At the DFT (r2SCAN) level, monoclinic Ni2SnSe3 (space group No. 4) shows a density of 7.12 g/cm³, an energy above competing phases of 98 meV/atom, a cohesive energy of 3.64 eV/atom and a states at Fermi level of 0.21 per eV per atom.